DFT results

crystal & case & functional & remark & initial-state Zn 1s binding-energy shift (relative to its element's mean in the defect-free film) [eV] & initial-state Zn 1s binding-energy shift (relative to the same atom without the defect) [eV] \\
\hline
a-GaZnO (Ga:Zn = 1:5) & Zn atom (bonded to 4 O; 2.80 Å from the defect) at interstitial H (charge -1; as a hydroxyl; nearest metals Ga at 2.4 Å, Zn at 2.4 Å, Zn at 2.8 Å, Zn at 3.0 Å and Zn at 3.1 Å) & r2SCAN & not checked against measurements; a learned potential made the glass; metals trap two of the electrons, and in HSE06 such forms are almost never as stable as charge +1; includes a lasting rearrangement of the glass; without the cell's charged background, about 0.2 eV higher per unit of positive charge; with the core hole its sign may differ & -0.14 & 0.21 \\
a-InZnO (In:Zn = 5:1) & Zn atom (bonded to 4 O; 3.37 Å from the defect) at interstitial H (charge -1; as a hydroxyl; nearest metals In at 2.6 Å, In at 3.0 Å, In at 3.0 Å, In at 3.3 Å and In at 3.3 Å) & r2SCAN & not checked against measurements; a learned potential made the glass; the structure isn't a minimum in HSE06; it may ionize in a larger cell; metals trap two of the electrons, and in HSE06 such forms are almost never as stable as charge +1; includes a lasting rearrangement of the glass; without the cell's charged background, about 0.2 eV higher per unit of positive charge; with the core hole its sign may differ & 0.21 & 0.11 \\
a-InGaZnO (In:Ga:Zn = 1:1:2) & Zn atom (bonded to 5 O; to 4 O without the defect; 3.75 Å from the defect) at an O vacancy holding two H (charge 0; as two H on metals; the missing O was bonded to 1 Ga and 2 Zn; nearest metals Ga at 1.9 Å, Zn at 1.9 Å, Zn at 2.1 Å, Zn at 3.1 Å and Ga at 3.3 Å) & r2SCAN & not checked against measurements; a learned potential made the glass; with the core hole its sign may differ & -0.33 & -0.06 \\
amorphous In-Ga-Zn oxide (In:Ga:Zn = 1:4:1) & Zn atom (neighbours O at 1.92, 1.92, 1.97 and 1.99 Å; nearest metal Ga at 3.10 Å; 3.15 Å from the defect) at interstitial H (charge +1; as a hydroxyl; nearest metals Ga at 2.3 Å, In at 2.8 Å, Ga at 3.0 Å, Zn at 3.1 Å and Ga at 3.2 Å) & r2SCAN & not checked against measurements; a learned potential made the glass; includes a lasting rearrangement of the glass; without the cell's charged background, about 0.2 eV higher per unit of positive charge; with the core hole its sign may differ & -0.27 & 0.27 \\